DFT results

Q: What does GGA-PBEsol give for random substitution of cobalt by silicon in Co (cobalt) (space group P63/mmc) (12.0 per 100 host sites, ferromagnetic initial configuration)?
A: The root-mean-square displacement of the atoms from their lattice sites is 0.06 Å and the largest principal strain against the perfect crystal at equal volume (in any cell, uncertain by up to 2 points) is 0.4 %.

Task: estimate the GGA-PBEsol result for random substitution of aluminum by copper in IrAl (space group Pm-3m) (11.8 defects per 100 lattice sites, i.e. 24% of the Al sublattice).
Answer: root-mean-square displacement of the atoms from their lattice sites 0.03 Å and largest principal strain against the perfect crystal at equal volume (in any cell, uncertain by up to 2 points) 0.1 %

Q: What does GGA-PBEsol give for anti-site disordering in HfAl (space group Cmcm) (chemical long-range order 0.75 on a scale from 0 for random to 1 for ordered) (remark: a cell changed shape, which a film might not allow)?
A: The root-mean-square displacement of the atoms from their lattice sites is 0.18 Å and the largest principal strain against the perfect crystal at equal volume (in any cell, uncertain by up to 2 points) is 4.2 %.

Task: estimate the GGA-PBEsol result for randomly placed Al atoms on Rh sites in RhAl (space group Pm-3m) (11.8 per 100 lattice sites, or 24% of the Rh sites) (remark: a cell changed shape, which a film might not allow).
Answer: root-mean-square displacement of the atoms from their lattice sites 0.18 Å and largest principal strain against the perfect crystal at equal volume (in any cell, uncertain by up to 2 points) 4.4 %

Q: What does GGA-PBEsol give for antisite disorder in RuSi (space group Pm-3m) (long-range order parameter 0.91, where 1 is ordered and 0 random)?
A: The root-mean-square displacement of the atoms from their lattice sites is 0.18 Å and the largest principal strain against the perfect crystal at equal volume (in any cell, uncertain by up to 2 points) is 0.8 %.

Task: estimate the GGA-PBEsol result for randomly placed Si vacancies in TiSi2 (space group Fddd) (2.9 per 100 lattice sites, or 4% of the Si sites).
Answer: root-mean-square displacement of the atoms from their lattice sites 0.04 Å and largest principal strain against the perfect crystal at equal volume (in any cell, uncertain by up to 2 points) 0.3 %

Q: What does GGA-PBEsol give for randomly placed Al atoms on Sc sites in Al2Sc (space group Fd-3m) (5.9 per 100 lattice sites, or 18% of the Sc sites)?
A: The root-mean-square displacement of the atoms from their lattice sites is 0.05 Å and the largest principal strain against the perfect crystal at equal volume (in any cell, uncertain by up to 2 points) is 0.3 %.

Task: estimate the GGA-PBEsol result for anti-site disordering in Ni2Si (dinickel silicide) (space group Pnma) (chemical long-range order 0.74 on a scale from 0 for random to 1 for ordered) (remark: a cell changed shape, which a film might not allow).
Answer: root-mean-square displacement of the atoms from their lattice sites 0.32 Å and largest principal strain against the perfect crystal at equal volume (in any cell, uncertain by up to 2 points) 4.2 %

Q: What does GGA-PBEsol give for randomly located boron interstitial defects (B_i) in Ti (titanium) (space group P63/mmc) (N_defects/N_sites = 12.0/100) (remark: the lattice partly rebuilt itself on relaxing; a cell changed shape, which a film might not allow)?
A: The root-mean-square displacement of the atoms from their lattice sites is 0.38 Å, the largest principal strain against the perfect crystal at equal volume (in any cell, uncertain by up to 2 points) is 3.3 % and the mean number of Ti neighbors of an interstitial is 7.2.

Q: What does GGA-PBEsol give for anti-site disordering in PdAl (space group P213) (chemical long-range order 0.00 on a scale from 0 for random to 1 for ordered) (remark: the lattice partly rebuilt itself on relaxing; a cell changed shape, which a film might not allow)?
A: The root-mean-square displacement of the atoms from their lattice sites is 1.25 Å and the largest principal strain against the perfect crystal at equal volume (in any cell, uncertain by up to 2 points) is 18.5 %.

Task: estimate the GGA-PBEsol result for randomly distributed Pd vacancies in Pd2Si (palladium silicide) (space group P-62m) (12.2 defects per 100 lattice sites, i.e. 18% of the Pd sublattice) (remark: part may come from the host's own distortion; a cell changed shape, which a film might not allow).
Answer: root-mean-square displacement of the atoms from their lattice sites 0.19 Å and largest principal strain against the perfect crystal at equal volume (in any cell, uncertain by up to 2 points) 6.9 %

Q: What does GGA-PBEsol give for random substitution of silicon by carbon in NiSi (nickel monosilicide) (space group Pnma) (6.2 defects per 100 lattice sites, i.e. 12% of the Si sublattice)?
A: The root-mean-square displacement of the atoms from their lattice sites is 0.20 Å and the largest principal strain against the perfect crystal at equal volume (in any cell, uncertain by up to 2 points) is 1.9 %.